- orthorhombic Bi1 N1 O4 (space group Pcca): r2SCAN+rVV10 theoretical density 6.50 g/cm^3, energy above the lowest-energy combination of other phases -32 meV atom⁻¹, cohesive energy 3.94 eV atom⁻¹; vs measured: Bi1 N1 O4 (phase not stated): density = 4.93 g/cm³ (298 K)
- orthorhombic Na3 O2 P1 S2 (space group Fmm2): r2SCAN theoretical density 2.23 g/cm^3, cohesive energy 3.97 eV atom⁻¹